SnSe2, sheet / PBE / in-plane ⟨Y2D⟩: 55.44 N/m